ZnNa4TeO6 (space group C2, no. 5); hybrid DFT (HSE06); net moment: 0.00 μB/atom
OsTh (space group Pm-3m, no. 221); DFT (r2SCAN); net moment: 0.00 μB/atom
LaAgCdAs2 (space group P3m1); DFT (r2SCAN); volume: 24.3 Å³/atom
MoNbCsN4 (space group P31c, no. 159); DFT (r2SCAN); net moment: 0.00 μB/atom
SnPO3F3 (space group P2/c, no. 13); r²SCAN+rVV10; volume: 13.8 Å³/atom
Pd3Ru3Zr4Sc2 (space group P-3m1, no. 164); DFT (r2SCAN); net moment: 0.00 μB/atom
double perovskite barium indium tantalate; DD-r²SCANH with spin-orbit coupling; calculated band gap: 6.76 eV
CuYS2 (space group P3m1, no. 156); DFT (r2SCAN); energy of formation: -1.60 eV/atom